{"formula": "Zr8C2N3", "sg": "C2/m", "xc": "r2SCAN", "atomic volume [Å^3/atom]": 15.3}
{"formula": "potassium indium sulfide (KIn5S8)", "sg": "C2/m", "xc": "r2SCAN+rVV10", "ρ_calc [g cm⁻³]": 4.39, "ΔE vs. competing phases [meV per atom]": -5, "cohesive energy per atom [eV per atom]": 3.65}